Calculated properties

bare, unpassivated (110) RuAl, surface Al atom (bonded to 6 Ru and 3 Al, and to 2 O and Ru of the adsorbate; 0.1 Å below the adsorbate-free surface's top heavy atom; one of 2 alike) beside intact adsorbed RuO4, surface coverage 1.00 nm⁻²; r²SCAN+rVV10 (remark: partly dissociated, with a bond stretched by over 18%; at best metastable, as a reacted form is lower); length of the shortest aluminum–ruthenium bond 2.42 Å; distance from Al to its farthest bonded Ru neighbor 2.78 Å; minimum bond distance r_min(Al–Al) 2.80 Å; length of the longest aluminum–aluminum bond 2.93 Å; shortest Al(surface)–O(adsorbate) bond length 2.01 Å; max. Al-O bond length (substrate-adsorbate) 2.02 Å